First-principles data

SevenNet-l3i5 (machine-learned potential) gives RuLaBa<sub>2</sub>S<sub>5</sub>O [I4mm] (remark: not the ground state) an enthalpy of formation of -1.45 eV per atom.
r²SCAN+rVV10 gives a (1 0 0)-oriented surface of SnRh<sub>3</sub> [I4/mmm] (7.9 Å film) a density of states within about 0.2 eV of the Fermi energy of 0.925 states/eV per atom.